Computed values

formula, space group, case, functional, "distance from the W atom to its nearest neighbour, As (charge 0) [Å]", displacement of the W atom from the lattice site (charge 0) [Å], "distance from the W atom to its nearest neighbour, As (charge -1) [Å]", displacement of the W atom from the lattice site (charge -1) [Å]
Ga7AlAs8, "F-43m, cubic", "W dopant on an Al site (W_{Al}), an ordered alloy", HSE06 hybrid DFT, 2.44, 0.01, 2.42, 0.02